Computed values

compound; system; method; remark; result
amorphous Ta2O5 with 4.7 OH per nm²; "HfCl4 adsorbed on a full inhibitor layer of butanethiol (bound by BuSH + OH* → C4H9S* + H2O; 3.1 per nm²), 1.27 nm² cell, gas at 10 Pa"; transition-state theory on rev-vdW-DF2//r2SCAN+rVV10; "not checked against measurements; one patch of a glass that a learned potential made; the slab has a lower form; with estimated vibrations"; lg θ_eq for molecular adsorption at 250 °C, with no reactions considered -2.2
amorphous SiO₂ surface bearing 4.1 OH groups per nm²; "bis(ethylcyclopentadienyl)ruthenium adsorbed on a full inhibitor layer of HCOOH (bound by HCOOH + OH* → CHO2* + H2O; 4.1 per nm²), less one molecule per cell,, 1.45 nm² cell, gas at 10 Pa"; transition-state theory on r2SCAN+rVV10; "not checked against measurements; one patch of a glass that a learned potential made; the slab has a lower form; with estimated vibrations"; lg θ_eq for molecular adsorption at 250 °C, with no reactions considered -6.8
clean (100)-oriented TiN surface; "bis(cyclopentadienyl)ruthenium adsorbed on a full inhibitor layer of bis(dimethylamino)dimethylsilane (bound by SiMe2(NMe2)2 → SiC4H12N* + C2H6N*; 1.1 per nm²), less one molecule per cell,, 1.78 nm² cell, gas at 10 Pa"; transition-state theory on optB88-vdW//r2SCAN+rVV10; "not checked against measurements; with estimated vibrations"; lg θ_eq for molecular adsorption at 250 °C, with no reactions considered -4.7
amorphous Al2O3 with 7.2 OH per nm², carrying the product of O-H* + MoOCl4 → O-MoOCl3* + HCl; H2 adsorbed, 1.11 nm² cell, gas at 10 Pa; transition-state theory on optB88-vdW//r2SCAN+rVV10; "not checked against measurements; one patch of a glass that a learned potential made; the slab has a lower form"; lg θ_eq for molecular adsorption at 250 °C, with no reactions considered -8.1
amorphous HfO₂ surface bearing 6.7 OH groups per nm²; bis(dimethylamino)dimethylsilane adsorbed, 1.19 nm² cell, gas at 10 Pa; transition-state theory on ωB97M-V//r2SCAN+rVV10; "not checked against measurements; one patch of a glass that a learned potential made"; lg θ_eq for molecular adsorption at 250 °C, with no reactions considered -3.5
Si₀.₅Ge₀.₅(100)-(2×1) slab with one H adsorbed on each atom of the surface dimers; aniline adsorbed, 1.22 nm² cell, gas at 10 Pa; transition-state theory on ωB97M-V//r2SCAN+rVV10; "not checked against measurements; one random arrangement of the alloy"; lg θ_eq for molecular adsorption at 250 °C, with no reactions considered -8.2
hydroxylated m-ZrO₂(-111) with 4.5 × 10¹⁴ bridging OH/cm²; "tetrakis(dimethylamido)hafnium adsorbed on a full inhibitor layer of butanal (bound by butanal + H* → C4H9O*; 3.0 per nm²), 1.33 nm² cell, gas at 10 Pa"; transition-state theory on r2SCAN+rVV10; "not checked against measurements; with estimated vibrations"; lg θ_eq for molecular adsorption at 250 °C, with no reactions considered -8.4
amorphous TiO₂ surface bearing 4.1 OH groups per nm²; ethanol adsorbed, 1.46 nm² cell, gas at 10 Pa; transition-state theory on r2SCAN+rVV10; "not checked against measurements; one patch of a glass that a learned potential made"; lg θ_eq for molecular adsorption at 250 °C, with no reactions considered -2.2
non-crystalline Si₃N₄ with 4.3 surface NH₂ and 4.3 surface NH per square nanometer; "dicarbonyl(cyclopentadienyl)(ethyl)ruthenium adsorbed on a full inhibitor layer of acetylacetone (enol) (bound by Hacac + NH2* → C5H7O2* + NH3; 3.4 per nm²), less one molecule per cell,, 1.16 nm² cell, gas at 10 Pa"; transition-state theory on rev-vdW-DF2//r2SCAN+rVV10; "not checked against measurements; one patch of a glass that a learned potential made; the slab has a lower form; with estimated vibrations"; lg θ_eq for molecular adsorption at 250 °C, with no reactions considered -7.3
amorphous InGaZnO₄ surface bearing 6.9 OH groups per nm²; "tetrakis(dimethylamido)hafnium adsorbed on a full inhibitor layer of butanethiol (bound by BuSH + OH* → C4H9S* + H2O; 5.2 per nm²), less one molecule per cell,, 1.16 nm² cell, gas at 10 Pa"; transition-state theory on r2SCAN+rVV10; "not checked against measurements; one patch of a glass that a learned potential made; the slab has a lower form; with estimated vibrations"; lg θ_eq for molecular adsorption at 250 °C, with no reactions considered -9.7
bare Ru(0001); "MoCl5 adsorbed on a full inhibitor layer of acetic acid (bound by AcOH → C2H3O2* + ½ H2; 7.6 per nm²), less one molecule per cell,, 1.57 nm² cell, gas at 10 Pa"; transition-state theory on r2SCAN+rVV10; "not checked against measurements; the adsorbed precursor is ionized, so this holds only at about one per cell; with estimated vibrations"; lg θ_eq for molecular adsorption at 400 °C, with no reactions considered -0.2
pristine Cu(111); "tetrakis(tert-butoxo)hafnium adsorbed on a full inhibitor layer of pyridine (bound by pyridine → C5H4N* + ½ H2; 4.7 per nm²), 1.48 nm² cell, gas at 10 Pa"; transition-state theory on r2SCAN+rVV10; "not checked against measurements; with estimated vibrations"; lg θ_eq for molecular adsorption at 250 °C, with no reactions considered -9.4
wurtzite CoO(0001) with 5.7 bridging OH per nm² (a model of cobalt's native oxide); "bis(ethylcyclopentadienyl)ruthenium adsorbed on a full inhibitor layer of butanethiol (bound by BuSH + OH* → C4H9S* + H2O; 5.7 per nm²), less one molecule per cell,, 1.40 nm² cell, gas at 10 Pa"; transition-state theory on rev-vdW-DF2//r2SCAN+rVV10; "not checked against measurements; this method nearly closes the oxide's gap; with estimated vibrations"; lg θ_eq for molecular adsorption at 250 °C, with no reactions considered -10.2
bare W(110); "HfCl4 adsorbed on a full inhibitor layer of acetic acid (bound by AcOH → C2H3O2* + ½ H2; 7.4 per nm²), less one molecule per cell,, 1.48 nm² cell, gas at 10 Pa"; transition-state theory on r2SCAN+rVV10; "not checked against measurements; a better pose may have been missed; with estimated vibrations"; lg θ_eq for molecular adsorption at 250 °C, with no reactions considered -9.9
Cl-terminated Si(100)-(2×1), one Cl per surface dimer atom; SiH4 adsorbed, 1.18 nm² cell, gas at 10 Pa; transition-state theory on r2SCAN+rVV10; not checked against measurements; lg θ_eq for molecular adsorption at 250 °C, with no reactions considered -8.2
amorphous WO3 with 4.1 OH per nm² (a model of tungsten's native oxide); butanethiol adsorbed, 1.46 nm² cell, gas at 10 Pa; transition-state theory on ωB97M-V//r2SCAN+rVV10; "not checked against measurements; one patch of a glass that a learned potential made"; lg θ_eq for molecular adsorption at 250 °C, with no reactions considered -5.7
pristine Mo(110); "dicarbonyl(methylcyclopentadienyl)(nitrosyl)molybdenum adsorbed on a full inhibitor layer of butanethiol (bound by BuSH → C4H9S* + ½ H2; 5.9 per nm²), less one molecule per cell,, 1.54 nm² cell, gas at 10 Pa"; transition-state theory on r2SCAN+rVV10; "not checked against measurements; it binds more strongly between the inhibitors; with estimated vibrations"; lg θ_eq for molecular adsorption at 250 °C, with no reactions considered -8.9
pristine Pt(111); trichloro(cyclopentadienyl)hafnium adsorbed, 1.07 nm² cell, gas at 10 Pa; transition-state theory on rev-vdW-DF2//r2SCAN+rVV10; "this method missed its lab check on desorption; its electronic state is in doubt"; lg θ_eq for molecular adsorption at 250 °C, with no reactions considered -1.3